First-principles data

hexagonal CsVF3 (space group No. 194), transition: Néel by r2SCAN+U fit to orders, mean field => mean-field T_N from exchange constants fitted to magnetic orderings 629 K
orthorhombic LaYSeS2 (space group No. 36), temperature: 300 by Boltzmann equation in PET-MAD, on a structure that the potential relaxed and DFT didn't => mean LTC at 300 K (phonon Boltzmann equation, machine-learned force field) 2.75 W/m-K, maximum directional lattice thermal conductivity κ_lat at T = 300 K (BTE with MLIP force constants) 3.48 W/m-K, κ_L along the lowest-κ direction at 300 K (MLIP, BTE) 2.38 W/m-K, anisotropy factor κ_lat(max)/κ_lat(min) at T = 300 K from the BTE with MLIP force constants 1.46, MLIP-BTE average κ_lat at 300 K with no isotope scattering 2.79 W/m-K, mean relative phonon linewidth at 300 K (BTE, machine-learning potential) 1.5 %